Q: What does HSE06 + spin-orbit coupling give for holes in MgZrO3 (space group R-3)?
A: The thermoelectric power at 300 K and a carrier density of 1e+18 cm⁻³ is 820 μV K⁻¹, the thermoelectric power at 300 K and a carrier density of 1e+19 cm⁻³ is 622 μV K⁻¹, the thermoelectric power at 300 K and a carrier density of 1e+20 cm⁻³ is 423 μV K⁻¹ and the thermoelectric power at 300 K and a carrier density of 1e+21 cm⁻³ is 224 μV K⁻¹.

Task: estimate the r2SCAN result for In2GeS4 (space group Pnma) (at T = 300 K).
Answer: lattice thermal conductivity κL 2.2 W m⁻¹ K⁻¹, monoisotopic lattice thermal conductivity 2.3 W m⁻¹ K⁻¹, lattice thermal conductivity at a grain size of 100 nm 1.6 W m⁻¹ K⁻¹, lattice component of thermal diffusivity 1.3 mm²/s, isochoric heat capacity Cv 1.69 MJ/(m³ K) and heat-capacity-weighted anharmonic linewidth (% of frequency) 2.4

Q: What does r2SCAN+U give for MgMo2O2(PO4)2 (space group P-1) (at T = 300 K)?
A: The a-axis lattice thermal conductivity is 4.9 W m⁻¹ K⁻¹, the κph ∥ b is 8.5 W m⁻¹ K⁻¹ and the κL along c is 5.3 W m⁻¹ K⁻¹.

Task: estimate the HSE06 + spin-orbit coupling result for hole carriers in CTAS (CTAS).
Answer: thermoelectric power at 300 K and a carrier density of 1e+18 cm⁻³ 738 μV K⁻¹, thermoelectric power at 300 K and a carrier density of 1e+19 cm⁻³ 540 μV K⁻¹, thermoelectric power at 300 K and a carrier density of 1e+20 cm⁻³ 346 μV K⁻¹ and thermoelectric power at 300 K and a carrier density of 1e+21 cm⁻³ 167 μV K⁻¹

Q: What does r2SCAN+U give for Y2FeCrO6 (space group P2_1/c) (at T = 300 K)?
A: The a-axis lattice thermal conductivity is 6.6 W m⁻¹ K⁻¹, the κph ∥ b is 6.5 W m⁻¹ K⁻¹ and the κL along c is 6.8 W m⁻¹ K⁻¹.

Q: What does r2SCAN + spin-orbit coupling give for electrons in Mg3BiN (space group Pm-3m) (remark: The undoped crystal's own electrons and holes change the coefficient by 10 μV/K or more up to 10¹⁸ per cm³ at 900 K, and the second set's often at heavier doping and lower temperature too. Those values hang on the gap, and on giving electrons and holes the same relaxation time. r2SCAN usually makes a gap too narrow. HSE06 gives these bands a gap of 0.80 eV)?
A: The thermoelectric power at 600 K and a carrier density of 1e+18 cm⁻³ is -493 μV K⁻¹, the thermoelectric power at 600 K and a carrier density of 1e+19 cm⁻³ is -299 μV K⁻¹, the thermoelectric power at 600 K and a carrier density of 1e+20 cm⁻³ is -133 μV K⁻¹ and the thermoelectric power at 600 K and a carrier density of 1e+21 cm⁻³ is -57 μV K⁻¹.

Q: What does r2SCAN give for La3NS3 (space group Pnma)?
A: The V/N is 24.3 Å^3/atom.

Task: estimate the r2SCAN+rVV10 result for C4H14F2N2O10P2U2 (space group P-1).
Answer: mean onsite force constant of the nitrogen atoms 914 N/m, mean onsite force constant of the hydrogen atoms 230 N/m, mean onsite force constant of the uranium atoms 776 N/m, mean onsite force constant of the carbon atoms 849 N/m, mean onsite force constant of the phosphorus atoms 948 N/m and mean onsite force constant of the oxygen atoms 298 N/m

Task: estimate the r2SCAN result for CuZn(SO4)2 (space group P21/c).
Answer: phonon free energy Fph(50 K) 91 meV atom⁻¹, phonon free energy Fph(100 K) 90 meV atom⁻¹, phonon free energy Fph(200 K) 81 meV atom⁻¹, phonon free energy Fph(298 K) 66 meV atom⁻¹, phonon free energy Fph(600 K) -11 meV atom⁻¹ and phonon free energy Fph(1000 K) -164 meV atom⁻¹

Q: What does r2SCAN + spin-orbit coupling give for Na2PdP2O7 (space group C2/c) (remark: The holes are so heavy that they may hop rather than move in bands, which the calculation assumes)?
A: The thermoelectric power of the undoped crystal along its lowest-resistivity direction at 900 K is 125 μV K⁻¹, the undoped Seebeck coefficient along the second-best conducting direction at 900 K is -1075 μV K⁻¹ and the Seebeck coefficient S of the undoped material at 900 K along the principal axis of lowest conductivity is -990 μV K⁻¹.

Task: estimate the r2SCAN result for Sc2AsTe (space group P63/mmc).
Answer: a-axis thermal pressure coefficient at 300 K 2.6 MPa/K, b-axis thermal pressure coefficient at 300 K 2.6 MPa/K and thermal pressure slope ∂Pth/∂T along c at 300 K 2.6 MPa/K

Q: What does r2SCAN+U give for cobalt orthosilicate (space group Fd-3m)?
A: The Si–O nearest-neighbor distance is 1.66 Å and the Co–O nearest-neighbor distance is 2.10 Å.

Task: estimate the HSE06 + spin-orbit coupling result for gallium telluride (space group R3m).
Answer: intrinsic σ/τ at 600 K 0.0010 ×10¹⁸ per Ω m s and intrinsic σ/τ at 900 K 0.030 ×10¹⁸ per Ω m s

Task: estimate the r2SCAN result for CaCr2O7 (space group P21).
Answer: phonon free energy Fph(50 K) 75 meV atom⁻¹, phonon free energy Fph(100 K) 72 meV atom⁻¹, phonon free energy Fph(200 K) 59 meV atom⁻¹, phonon free energy Fph(298 K) 38 meV atom⁻¹, phonon free energy Fph(600 K) -58 meV atom⁻¹ and phonon free energy Fph(1000 K) -240 meV atom⁻¹

Task: estimate the r2SCAN result for Cu2Al2SeS3 (space group C2).
Answer: mass-specific isochoric heat capacity at 298 K 0.492 J/g·K

Task: estimate the r2SCAN+rVV10 result for La3AgGeTe7 (space group P63).
Answer: root mean square atomic displacement (Te, ∥ c, 298 K) 0.103 Å and rms thermal displacement of Te atoms normal to the c axis at 298 K 0.104 Å

Task: estimate the r2SCAN result for Mn3B4 (space group Immm).
Answer: largest phonon frequency in the Brillouin zone 903 cm-1, average phonon wavenumber 457 cm-1, first-moment Debye temperature 878 K, widest gap in the phonon density of states 87 cm-1, phonon zero-point energy EZP 85.1 meV atom⁻¹ and mass-specific isochoric heat capacity at 298 K 0.565 J/g·K

Task: estimate the r2SCAN+rVV10 and r2SCAN result for C2H6KN4O4P (space group Fdd2) (remark: signs depend on the cell's orientation).
Answer: piezo coefficient d15 -5.7 pC/N, piezo coefficient d24 -6.5 pC/N, piezo coefficient d31 2.7 pC/N, piezo coefficient d32 -0.4 pC/N and piezo coefficient d33 -4.4 pC/N

Q: What does r2SCAN give for B20 PdAl?
A: The largest phonon frequency in the Brillouin zone is 361 cm-1, the average phonon wavenumber is 206 cm-1, the first-moment Debye temperature is 396 K, the widest gap in the phonon density of states is 51 cm-1, the phonon zero-point energy EZP is 38.4 meV atom⁻¹ and the mass-specific isochoric heat capacity at 298 K is 0.341 J/g·K.

Task: estimate the r2SCAN result for BaGa2O3S (space group Imm2).
Answer: single-crystal elastic constant C11 136 GPa, single-crystal elastic constant C12 37.1 GPa, single-crystal elastic constant C13 46.6 GPa, single-crystal elastic constant C22 103 GPa, single-crystal elastic constant C23 48.7 GPa and single-crystal elastic constant C33 137 GPa

Q: What does r2SCAN+rVV10 give for Cs2PdSb2 (space group Cmcm) (remark: without LO-TO splitting)?
A: The highest-frequency Γ mode without LO–TO splitting is 226 cm-1.

Task: estimate the r2SCAN + spin-orbit coupling result for BaAl2Te4 (space group P4/nbm).
Answer: intrinsic Seebeck coefficient along the a axis at 900 K -540 μV K⁻¹ and Seebeck tensor component Scc at 900 K without doping -462 μV K⁻¹

Task: estimate the r2SCAN result for Heusler Co2FeGe (space group Fm-3m).
Answer: average linear thermal expansion coefficient at 1000 K 10.4 10⁻⁶/K and average linear thermal expansion coefficient at 1300 K 10.4 10⁻⁶/K

Task: estimate the r2SCAN result for gamma-dicalcium silicate (at T = 600 K).
Answer: a-axis lattice thermal conductivity 2.8 W m⁻¹ K⁻¹, κph ∥ b 4.2 W m⁻¹ K⁻¹ and κL along c 4.6 W m⁻¹ K⁻¹

Task: estimate the r2SCAN result for SrWN3 (space group P1).
Answer: largest squared electromechanical coupling factor for thickness-shear vibration 16.1 %, maximum e31,f 1.37 C/m2 and (e31,f²/ε)_max 10.7 GPa

Task: estimate the r2SCAN result for LiSrC3O3N3 (space group C2/c) (at T = 300 K).
Answer: median mean free path of heat carriers 15 nm, median phonon group velocity (heat-carrying modes) 2.8 km/s and median lifetime of heat-carrying phonons 4.4 ps

Task: estimate the HSE06 + spin-orbit coupling result for electrons in CsK2Sb (space group Fm-3m).
Answer: max. power factor/τ (Seebeck magnitude ≥ 100 μV/K, T = 300 K) 1.7 ×10¹⁰ W/(m K² s) and max. power factor/τ (Seebeck magnitude ≥ 100 μV/K, T = 600 K) 23 ×10¹⁰ W/(m K² s)

Q: What does r2SCAN give for the copper 2p core state in chalcopyrite copper gallium diselenide (reference: copper, in space group 225)?
A: The BE relative to the VBM is 932.37 eV, the ΔBE is -0.33 eV, the initial-state term of the binding energy shift ΔEB is -1.37 eV and the screening contribution to the core-level shift is 1.03 eV.

Task: estimate the r2SCAN result for Pr4O4(PO4)Cl (space group Pmn2_1) (remark: signs depend on the cell's orientation).
Answer: nonlinear optical coefficient d31 1.13 pm/V, nonlinear optical coefficient d33 -0.92 pm/V and nonlinear optical coefficient d32 -0.09 pm/V

Q: What does r2SCAN give for Mg7SiN6 (space group Ibam)?
A: The average ħω_LO is 76 meV.

Task: estimate the r2SCAN+U result for YMnF5 (space group C2/c).
Answer: centroid of the Y-projected phonon DOS 196 cm-1, centroid of the Mn-projected phonon DOS 210 cm-1 and centroid of the F-projected phonon DOS 256 cm-1

Task: estimate the HSE06 + spin-orbit coupling result for hole carriers in PtGeO4 (space group C2/m).
Answer: thermoelectric power at 300 K and a carrier density of 1e+18 cm⁻³ 706 μV K⁻¹, thermoelectric power at 300 K and a carrier density of 1e+19 cm⁻³ 508 μV K⁻¹, thermoelectric power at 300 K and a carrier density of 1e+20 cm⁻³ 312 μV K⁻¹ and thermoelectric power at 300 K and a carrier density of 1e+21 cm⁻³ 139 μV K⁻¹